Simulation summary

Calculations on ordered ZnTe0.8S0.2 (R3m, no. 160) with DFT-r2SCAN yield a net magnetic moment μ of 0.0 μ_B/atom.